DFT results

## Ti2V2C3(100) in C2/m, terminated by C over Ti
r2SCAN meta-GGA results
work function Φ: 5.8 eV

## MgNb2S4(130) in Pnnm, terminated by S over S and 2 Nb
r2SCAN meta-GGA results
work function Φ: 4.6 eV